At the DFT (r2SCAN) level, ordered Hg0.25Mg0.75Te (Amm2) shows an E_f of -0.84 eV atom⁻¹. According to hybrid DFT (HSE06), Au2ZnSnS3Te (Cm) (remark: doubtful) has a computed bandgap of 0.30 eV. According to hybrid DFT (HSE06), ZrNi5 (Cmmm) has a computed bandgap of 0.00 eV. Measurements on ZrNi5 (AuBe5 type, F-43m) find a band gap of 0 eV (a metal, no gap). According to PBEsol+DMFT, chromium ditelluride (P63/mmc) (remark: not the ground state) has a maximum long-time d-shell magnetic moment in the paramagnetic phase of 0.548 μB and a maximum equal-time d-shell moment of 2.250 μB. At the r²SCAN+SOC level, TaWTi (Amm2) shows an E_f of -0.01 eV atom⁻¹. At the hybrid DFT (HSE06) level, rock-salt chromium monocarbide (+1.6% biaxial strain in the (110) plane, other dimensions held) shows a N(E) within ~0.2 eV of EF of 0.136 states/eV per atom, a spin polarization near the Fermi level of 52.86 %, a maximum atom-resolved spin moment of 2.279 μB, an E_strained − E_unstrained of 5.384 meV atom⁻¹ and a ⟨σ∥⟩ (tension positive) of 6.865 GPa. At the DFT (r2SCAN) level, Be2Zn4S2TeSe3 (C2) shows a frequency of the lowest Γ-point optical mode (negative values denote imaginary frequencies) of 65.27 cm^-1, an average electronic part of the relative permittivity of 6.149 and a directionally averaged long-wavelength refractive index of 2.480. According to MACE-MPA-0 (machine-learned potential), Hg2SnGeP4 (I-4) has a volume of 24.4 Å3/atom.